Simulation summary

PBEsol on HSE06 geometries predicts that Nb on Ga's site in wurtzite GaN (space group P63mc) (charge 0, spin 1, about C3v symmetry, nucleus: Ga with 4 N at 1.94 to 1.97 Å, 3.09 Å from the atom with the most spin, mean of 3 alike) (remark: the isotropic part lacks core polarization) has an isotropic ⁶⁹Ga hyperfine coupling a of 68.1 MHz and an axial ⁶⁹Ga hyperfine coupling b (A∥ = a + 2b) of 1.33 MHz.